Q: What does r²SCAN give for orthorhombic Fe₂Pd₃ (Cmcm, orthorhombic)?
A: The density is 10.10 g/cm³, the energy above competing phases is 33 meV/atom, the cohesive energy is 4.44 eV/atom and the states at Fermi level is 0.52 per eV per atom.

Task: estimate the r2SCAN+rVV10 result for orthorhombic CuC₂N₃ (Cmcm, orthorhombic).
Answer: density 2.83 g/cm³, energy above competing phases 346 meV/atom and cohesive energy 5.33 eV/atom

Task: estimate the r²SCAN result for tetragonal HfMoN (P4/nmm, tetragonal).
Answer: density 12.16 g/cm³, energy above competing phases 35 meV/atom, cohesive energy 6.91 eV/atom and states at Fermi level 0.35 per eV per atom

Task: estimate the r²SCAN result for orthorhombic Na₂AuBi (Cmcm, orthorhombic).
Answer: density 7.02 g/cm³, energy above competing phases -34 meV/atom and cohesive energy 2.42 eV/atom

Task: estimate the r²SCAN result for Sc5ZrC4 (C2/m).
Answer: density 3.84 g/cm³, energy above competing phases 51 meV/atom, cohesive energy 6.26 eV/atom and states at Fermi level 0.10 per eV per atom

In experiments on ZrSi (B27 orthorhombic, Pnma), the density is 5.56 g/cm³.
Task: estimate the r²SCAN result for β-ZrSi (Cmcm).
Answer: density 5.62 g/cm³, energy above competing phases -103 meV/atom, cohesive energy 6.15 eV/atom and states at Fermi level 0.24 per eV per atom

Q: What does r2SCAN+rVV10 give for BaGa2I6 (P42/m)?
A: The density is 4.15 g/cm³, the energy above competing phases is -14 meV/atom and the cohesive energy is 2.94 eV/atom.

In experiments on Ca2Nb2O7 (P21), the density is 4.39 g/cm³.
Q: What does r²SCAN give for cubic Ca₂Nb₂O₇ (Fd-3m, cubic)?
A: The density is 4.42 g/cm³, the energy above competing phases is 40 meV/atom and the cohesive energy is 6.52 eV/atom.

Task: estimate the PBEsol result for monoclinic Ca₇GeRu₁₆O₄₈ (Cm, monoclinic).
Answer: density 5.13 g/cm³ and energy above competing phases 64 meV/atom

Q: What does rev-vdW-DF2 give for orthorhombic AcTe₃ (Cmcm, orthorhombic)?
A: The density is 7.42 g/cm³, the energy above competing phases is 7 meV/atom and the states at Fermi level is 0.22 per eV per atom.

Q: What does r²SCAN give for ε-Hf₃N₂?
A: The density is 13.50 g/cm³, the energy above competing phases is -28 meV/atom, the cohesive energy is 7.34 eV/atom and the states at Fermi level is 0.25 per eV per atom.

Task: estimate the r²SCAN result for orthorhombic ordered Mg₂.₅Zn₀.₅N₂ (Pmmn, orthorhombic).
Answer: density 3.32 g/cm³, energy above competing phases 98 meV/atom and cohesive energy 3.62 eV/atom

Q: What does r²SCAN give for Li3FeAl2O6 (C2/m)?
A: The density is 3.74 g/cm³, the energy above competing phases is 28 meV/atom and the cohesive energy is 5.39 eV/atom.

Experiment gives Cu2ZnSiTe4 (I-42m) a density of 5.77 g/cm³ (stannite, 300 K, X-ray).
Q: What does r2SCAN+rVV10 give for stannite Cu2ZnSiTe4 (I-42m)?
A: The density is 5.80 g/cm³, the energy above competing phases is 11 meV/atom and the cohesive energy is 3.30 eV/atom.

Experiment gives NbO2F (Pm-3m) a density of 4 g/cm³.
Q: What does r²SCAN give for monoclinic NbO₂F (Cc, monoclinic)?
A: The density is 4.03 g/cm³, the energy above competing phases is 37 meV/atom and the cohesive energy is 6.29 eV/atom.

Q: What does r2SCAN+rVV10 give for rhombohedral SrHf(BO₃)₂ (R-3, rhombohedral)?
A: The density is 5.32 g/cm³, the energy above competing phases is -4 meV/atom and the cohesive energy is 7.06 eV/atom.